DFT results

Formula; Case; Theory; Remark; Result
an extra Ag atom in amorphous AlN; charge 0, mean over cells' lowest sites; HSE06 on r²SCAN geometries; "not checked against measurements; a learned potential made the glass; the glass settled further in some cells; charge or spin leaves the guest in some cells"; incorporation energy relative to an isolated Ag atom 0.12 eV
Co interstitial in a-HfAl2O5; charge +3, Fermi level at mid-gap, mean over cells' lowest sites; DD-PBE0 on r²SCAN geometries; "not checked against measurements; a learned potential made the glass"; incorporation energy relative to an isolated Co atom -2.46 eV